DFT results

formula; symmetry; case; method; lattice constant a [Å]; mean distance from the doped site to its 8 nearest neighbours [Å]; change in volume per atom [%]
MnFeSi₂; #225; indium atom occupying a silicon lattice site, site fraction 1/16; GGA-PBEsol; 5.548; 2.500; 2.928